DFT results

V_O at the 180° domain wall parallel to (010) in the polar orthorhombic Pca2₁ phase of HfO2 (with the tetragonal pattern kept and the polar layers in register, charge +2, defect at (0.25, 0.75, 0.25) of the non-polar parent's cell, 3-fold O site, one defect per 53 Å² of wall, wall moving with oxygen staying in its cation tetrahedron) was studied in r²SCAN+rVV10 (remark: not checked against measurements; the wall slides freely from some places; uncorrected for its images' field, which can attract the wall), where its overall energy barrier for the domain wall to pass the defect, easier direction equals 0.856 eV and its Ea for domain-wall motion past the defect (overall, hard direction) equals 0.876 eV.
A surface N atom (bonded to 3 Si; 2.0 Å below the adsorbate-free surface's top heavy atom; N-Si 1.74 to 1.77 Å) beside reacted HfCl4 (split into Cl2Hf (on N and Si) and 2 × Cl (on Si)) on bare (10-10) face of beta-Si3N4 (coverage 0.76 per nm²) was studied in HSE06 ΔSCF on r²SCAN+rVV10 geometries (remark: its lab check passed, but had no case like this; other products may be lower), where its N 1s XPS peak position on a binding-energy scale zeroed at the adsorbate-free surface's vacuum level and calibrated with one measured line equals 402.74 eV and its N 1s binding energy shift relative to the substrate peak equals -0.84 eV.
Y,Gd-codoped polar orthorhombic (Pca2_1) ZrO2 with Y on 6.25% and Gd on 6.25% of the cation sites and compensating vacancies on 3.12% of the O sites (stress-free, one quasi-random Zr28Y2Gd2O62 cell) was studied in r²SCAN+rVV10 (remark: a more distorted form of the stress-free polar phase is lower), where its average dynamical charge of Y, Born (transverse) equals 3.99 e, its average dynamical charge of Zr, Born (transverse) equals 5.29 e, its average dynamical charge of Gd, Born (transverse) equals 4.05 e and its average dynamical charge of O, Born (transverse) equals -2.65 e.
Within r2SCAN, Hg substituting for Al at the Σ5 (210)[001] symmetric tilt grain boundary in fcc Al (one Hg atom per 0.18 nm² of boundary, pulled along its normal at 0 K with the lateral lattice held, 32-site bicrystal 4.0 Å across at its narrowest with boundaries 15 Å apart, strain counted from the clean bicrystal's length) (remark: not fully relaxed) is found to have a largest void radius r_void to the nearest atomic center at ε = 12% of 2.5 angstrom and a largest lateral slip between neighbouring atoms (at 12% strain) of 3.5 Å.
Within r²SCAN+rVV10, 4H-SiC(0001) with 12.2 F atoms/nm² in place of OH in an initial monolayer of one OH per surface Si (0.98 nm² cell) (remark: a rebuilt layer, which a real surface needn't reach; from a provisional projection; on the hexagonally stacked one of this polytype's two terraces; the starting surface has a lower form) is found to have a pre-modification mean ICOHP of the back bonds to C that survive, at surface Si that becomes bonded to 1 added F of -7.27 eV and a mean ICOHP of remaining silicon–carbon back bonds after the modification at surface Si attached to 1 added F of -7.28 eV.
Interstitial N in bixbyite In2O3 [Ia-3] (charge 0, spin 1/2, about C1 symmetry, nucleus: O with 1 N at 1.34 Å and 2 In at 2.07 to 2.34 Å, part of the defect, 1.34 Å from the atom with the most spin) was studied in HSE06, where its p-projected spin magnetization within the atom's PAW sphere equals 0.292 electrons.
Ru_Al in wurtzite AlN [No. 186] (net spin 1 μB at charge +2 and 0 μB at charge +1) was studied in r2SCAN (remark: this method missed its lab check), where its transition level ε(2+/+) measured from the VBM equals 0.51 eV and its transition level ε(2+/+) measured down from the CBM equals 4.39 eV.
Within PBE0-D3(BJ)//ωB97X-D3(BJ), the product complex for MoO2Br2 + Si(OSiH3)3 → MoO2Br + SiBr(OSiH3)3 in the gas phase (doublet; second reactant: a molecular model of an E′ centre, which is a threefold Si with an unpaired electron; surface modeled: silica) (remark: not checked against measurements) is found to have a ΔH(298 K) relative to separated reactants of -173.4 kJ/mol.
Within r²SCAN+rVV10//rev-vdW-DF2, NHNH adsorbed on Hf/N-terminated HfN(100) (remark: the same calculation in rev-vdW-DF2 missed its lab check; the program warned about an electronic state) is found to have an E_ads (negative if bound) of -3.50 eV and a formation energy referenced to gas-phase NH3 and H2 of 0.08 eV.
Within ωB97M-V//ωB97X-D3(BJ), the gas-phase ion-pair formation e⁻ + IrCp(CO)(NH3) → IrCp(NH3)⁻ (rearranged) + CO⁺ + e⁻ (remark: not checked against measurements) is found to have a thermochemical onset at 0 K of 16.76 eV.
An In atom (bonded to 6 O; 3.94 Å from the defect) at an O vacancy (charge 0; the missing O was bonded to 2 Ga and 1 Zn; nearest metals Ga at 1.6 Å, Zn at 1.6 Å, Ga at 1.7 Å, Zn at 3.1 Å and In at 3.3 Å) in amorphous-phase InGaZnO4 was studied in r2SCAN (remark: not checked against measurements; a learned potential made the glass; with the core hole its sign may differ), where its initial-state contribution to the In 1s binding energy shift from the average over In atoms in the defect-free film equals -0.08 eV and its In 1s BE shift (initial state only, same atom, defective minus pristine) equals -0.10 eV.
Within r²SCAN+rVV10, the reaction H* + H* → H2(g) (recombinative desorption) at the two atoms of one dimer (C-H and C-H) on H-covered diamond(001)-2×1 (1.01 nm² cell) (remark: not checked against measurements) is found to have a ΔE to the non-interacting products (reaction energy) of 3.82 eV, a reaction energy with products still adsorbed of 3.77 eV and a desorption energy of the volatile product of 0.06 eV.
the gas-phase reaction Se(OiPr)2 + H2O → Se(OH)(OiPr) + iPrOH was studied in PBE0-D3(BJ) (remark: not checked against measurements; the barrier from the reactants' complex may be much higher), where its HTS − ΣH(separated reactants) at 298 K, one step equals 111.7 kJ/mol and its entropic term ΔS‡ of the one-step barrier at 298 K and 1 bar, measured from separated reactants equals -151 J/(mol K).
A Ga atom (bonded to 5 O; 2.49 Å from the defect) at interstitial H (charge +1; as a hydroxyl; nearest metals Ga at 2.5 Å, Ga at 2.5 Å, Zn at 2.5 Å, Zn at 2.5 Å and Ga at 2.6 Å) in amorphous Ga-Zn oxide (Ga:Zn = 5:1) was studied in LAK on r²SCAN geometries (remark: such values missed their lab check; a learned potential made the glass; includes a lasting rearrangement of the glass; the sign means little, as η is near 1), where its nuclear quadrupole coupling constant C_Q of ⁷¹Ga equals -25.4 MHz.
Within LDA on r²SCAN+rVV10 geometries, F in place of O at the 180° domain wall on (100) in tetragonal PbTiO3 (with a and b clamped to SrTiO3, charge +1, defect at (0.5, 0, 0.5) of the non-polar parent's cell, one defect per 65 Å² of wall, wall moving held flat) (remark: not checked against measurements; uncorrected for its images' field, which can attract the wall; may not be converged with the cell's length) is found to have a barrier to the wall stepping through the defect in the more favourable direction of 0.472 eV, an energy barrier for the DW to step through the point defect, hard direction of motion of 0.473 eV, an overall energy barrier for the domain wall to pass the defect, easier direction of 0.472 eV and an Ea for domain-wall motion past the defect (overall, hard direction) of 0.473 eV.
Within r2SCAN, V_N-mediated Cu_N diffusion in TiAlN2 [No. 141] (an ordered alloy) is found to have a Bader charge on Cu in the most stable configuration of -1.94 e, a magnetic moment of the copper atom in the minimum-energy configuration of 0.0 μ_B, a ΔV_rel (ground state) of 10.6 Å3, a shortest Cu-Al distance in the lowest-energy state of 2.14 angstrom and a shortest Cu-Ti distance in the lowest-energy state of 2.24 angstrom.